Computed values

Within r²SCAN, a (001) slab of monoclinic Y2Co3Si5 (space group C2/c) is found to have a workfunction of 4.06 eV.

K2LiTa6O12(PO4)3 (space group P1) was studied in HSE06, where its computed direct gap E_g^dir equals 4.79 eV, its computed E_g^SOC equals 4.70 eV, its mass density equals 5.17 g/cc and its E_compound − E_competing phases equals -8 meV per atom.

ZrMoN (space group P4/nmm) was studied in LDA, where its bulk modulus equals 276 GPa.

orthorhombic Dy3GaSe2 (space group Immm) was studied in r²SCAN, where its mass density equals 8.12 g/cc, its E_compound − E_competing phases equals 3 meV per atom and its Fermi-level density of states equals 0.19 per eV per atom.

Within r2SCAN+rVV10, a (100) slab of tetragonal Ti4ON4 (space group I4/m) is found to have a surface energy of 1.70 J/m².

Within HSE06+D3, orthorhombic Cs2Ag2ZrTe4 (space group C222) is found to have a computed direct gap E_g^dir of 2.26 eV, a computed E_g^SOC of 1.82 eV, a mass density of 5.83 g/cc and an E_compound − E_competing phases of -20 meV per atom.

Within r²SCAN, cubic Gd2RuCd (space group Fm-3m) is found to have an atomic volume of 23.0 Å³ per atom.

Within r2SCAN+rVV10, monoclinic CdZn2S3 (space group Cc) is found to have a proportion of the equilibrium particle surface occupied by the dominant facet type of 33 % and a sphericity of the equilibrium crystal shape of 0.90.

A neutral S monovacancy in olivine-type Ca2SnS4 (S-rich) was studied in r²SCAN, where its formation enthalpy equals 1.92 eV.

Within r²SCAN, a (30-32) slab of hexagonal ZrCoSn (space group P-62m) is found to have a workfunction of 4.11 eV.

Within r²SCAN, tetragonal Fe11Rh5 (space group P4/mmm) is found to have a computed electronic band gap of 0.00 eV.

Au2GaTe3 (space group Cc) was studied in r²SCAN, where its shear elastic modulus equals 15 GPa and its modulus of elasticity equals 42 GPa.

Within r²SCAN, a (100) slab of farringtonite Mg3(PO4)2 (space group P21/c) is found to have a surface energy of 0.96 J/m².

Pd7Te (space group Fm-3m) was studied in PBEsol, where its atomic volume equals 15.3 Å³ per atom.

A (0001) slab of trigonal Ba5Ta4O15 (space group P-3m1) was studied in r²SCAN, where its χ (semilocal DFT) equals 1.48 eV and its semilocal ionization energy equals 5.18 eV.

The (20-21) surface of ThRu3Si2 (space group P6/mmm) was studied in r2SCAN+rVV10, where its workfunction equals 4.34 eV.